DFT results

monoclinic ZrO2 in P21/c, Hf on Zr's site next to Mg on Zr's site, charge -1, spin 1/2, about C1 symmetry, nucleus: Zr with 7 O at 2.03 to 2.25 Å, 2.2 Å from the atom with the most spin; DD-PBE0 on HSE06 geometries (remark: this charge is never the stable one; the isotropic part is numerically unsure by about 3 MHz; the isotropic part lacks core polarization); ⁹¹Zr isotropic hyperfine coupling constant 10.8 MHz
ordered Hf0.5Zr0.5O2 in Pc, W_Hf–Sr_Hf pair, polar orthorhombic phase, Hf and Zr in alternate (001) planes, charge -2, spin 1, about C1 symmetry, nucleus: Zr with 7 O at 2.04 to 2.25 Å, 3.43 Å from the atom with the most spin; DD-PBE0 on HSE06 geometries (remark: hardly checked against measurements for such a metal; the isotropic part is numerically unsure by about 3 MHz; the isotropic part lacks core polarization); ⁹¹Zr isotropic hyperfine coupling constant -5.92 MHz